Simulation summary

| crystal | space group | case | theory | remark | result |
|---|---|---|---|---|---|
| As4Cd2Ge | No. 62 | substitutional In impurity at the Ge site (In_Ge), substitution level 1/4 | r2SCAN | - | ΔE_sub 0.15 eV |
| WCr5 | C2/m | (110) surface, 11.0 Å film | optPBE-vdW | doubtful: it includes the strain energy of another functional's geometry | E_surf 3.46 J/m2 |
| Mg5In2Sn2 | C2/m | (001) surface, 6.2 Å film | r2SCAN | - | E_surf 0.61 J/m2 |
| Br3KTl2 | No. 71 | (010) face, 13.1 Å thick film | HSE06 | - | calculated band-gap energy 3.95 eV |
| CdGaNi4Ti2 | No. 123 | substitutional Ge impurity at the Ga site (Ge_Ga), substitution level 1/4 | SG4 | - | DOS within ~0.4 eV of E_F 1.039 states/eV per atom |
| PdNiCu | I4mm | (110) surface, 9.4 Å film | HSE06 | doubtful: the cells may be in different spin or electronic states, so their differences needn't come from the stated change | DOS within ~0.2 eV of E_F 0.245 states/eV per atom; degree of spin polarisation around E_F -7.83 %; maximum local spin moment 1.019 Bohr magnetons |
| C2MgMnO6 | No. 148 | substitutional Cu impurity at the Mn site (Cu_Mn), substitution level 1/4 | r2SCAN | doubtful: the moment doesn't fit the electron count, so bands are partly filled on this k-mesh | total spin moment per cell 15.78 Bohr magnetons; maximum local spin moment 4.415 Bohr magnetons |
| LaCu2O4 | I41/a | neutral O vacancy, 28-atom cell | PBEsol | - | DOS within ~0.4 eV of E_F 0.398 states/eV per atom; degree of spin polarisation around E_F 13.84 %; total spin moment per cell 1.774 Bohr magnetons; maximum local spin moment 0.290 Bohr magnetons |
| GeSeSnTe | No. 160 | - | r2SCAN | doubtful: it includes the strain energy of another functional's geometry | formation energy from the elements -0.20 eV/atom |
| Al3InSc12 | No. 123 | substitutional Cd impurity at the Al site (Cd_Al) (site 2 of 2), substitution level 1/6 | GAM | - | DOS within ~0.4 eV of E_F 1.370 states/eV per atom |
| TiSi3O8 | P3m1 | - | SevenNet-l3i5+D3(BJ) (machine-learned potential) | doubtful: the cell and its end members may not have kept one structure | mixing energy relative to SiO2 and TiO2 in the P63/mmc structure 21.29 meV/atom |
| SnV2 | No. 139 | (101) face, 9.1 Å thick film | PBEsol | - | DOS within ~0.2 eV of E_F 0.923 states/eV per atom; degree of spin polarisation around E_F 1.55 %; maximum local spin moment 0.979 Bohr magnetons |
| CuY3 | No. 123 | (110) face, 4.9 Å thick film | HSE06 | - | calculated band-gap energy 0.00 eV |
| Co2Fe5Mn | No. 35 | (010) face, 7.9 Å thick film | PBEsol | doubtful | E_surf 2.76 J/m2 |
| GaIn5P2Sb4 | No. 25 | substitutional Mg impurity at the In site (Mg_In) (site 4 of 5), substitution level 1/10 | PBEsol | doubtful: it includes the strain energy of another functional's geometry | ΔE_sub 0.06 eV |
| H3NNaO3P | No. 173 | - | evGW@r2SCAN | - | calculated largest spacing between adjacent energy levels near the Fermi level 9.000 eV; calculated electronic gap between occupied and empty levels 9.000 eV |
| MoSi2Zr3 | No. 26 | substitutional Cr impurity at the Mo site (Cr_Mo), substitution level 1/4 | PBEsol+DMFT | - | max. long-lived d moment (PM state) 1.339 Bohr magnetons; largest unscreened (instantaneous) d-shell local moment 2.526 Bohr magnetons |
| RuTi4 | No. 166 | - | vdW-DF | doubtful: it includes the strain energy of another functional's geometry | formation energy from the elements -0.33 eV/atom |
| AuCa2ClO2 | No. 166 | - | HISS | - | polycrystalline shear modulus in the Voigt-Reuss-Hill approximation 25.56 GPa; aggregate Young's modulus Y (VRH) 67.94 GPa; single-crystal elastic constant C11 106.7 GPa; single-crystal elastic constant C12 53.31 GPa; single-crystal elastic constant C13 38.73 GPa; single-crystal elastic constant C33 121.5 GPa |
| Pd2Au5Ag2 | C2/m | (001) surface, 8.1 Å film | HISS | - | work function 4.75 eV |
| AgTiZr | - | (101) thin film, t ≈ 10 Å, outermost Ag atoms replaced with Au | r2SCAN | - | work function 3.98 eV |
| CdS2SeZn2 | No. 36 | - | mTASK | - | strong-absorption edge at α = 10 × 10⁴ cm⁻¹ 4.699 eV; 589 nm reflectivity 14.40 %; refractive index n (λ = 589 nm) 2.223; 589 nm extinction coefficient 0.000; refractive index n (λ = 193 nm) 2.728; 193 nm extinction coefficient 1.322 |
| ZrWMo2S8 | P3m1 | Bi substituting for Mo (site 2 of 2), 1 in 8 | HSE06 | - | DOS within ~0.4 eV of E_F 0.156 states/eV per atom |
| B4FeHf | No. 65 | - | HSEsol | - | DOS within ~0.4 eV of E_F 0.223 states/eV per atom |
| GeO8Zr3 | No. 121 | substitutional Pb impurity at the Ge site (Pb_Ge), substitution level 1/4 | GW (G0W0 from PBEsol) | - | calculated largest spacing between adjacent energy levels near the Fermi level 4.167 eV; calculated electronic gap between occupied and empty levels 4.167 eV |
| Co5InAl4 | P4/mmm | (110) surface, 4.0 Å film | PBEsol+SOC | - | calculated band-gap energy 0.00 eV |
| BBaIr2P | No. 107 | substitutional Al impurity at the B site (Al_B), substitution level 1/5 | HSE06 | - | DOS within ~0.4 eV of E_F 0.203 states/eV per atom |
| HfCrAlC | P-6m2 | neutral Al interstitial, 32-atom cell | r2SCAN | doubtful | total spin moment per cell 15.37 Bohr magnetons |
| Ga4GeSe2Si | No. 82 | - | MACE-MPA-0 (machine-learned potential) | - | V/N 24.1 Å³ per atom |
| BiO5RbSr2 | No. 71 | (100) face, 6.3 Å thick film | PBEsol | - | IP 4.17 eV |
| C2SiW | No. 160 | (11-20) face, 7.7 Å thick film | r2SCAN | - | work function 4.59 eV |
| GeIn6N8Zn | No. 6 | substitutional Al impurity at the In site (Al_In) (site 6 of 6), substitution level 1/12 | PBEsol | doubtful: it includes the strain energy of another functional's geometry | ΔE_sub -2.72 eV |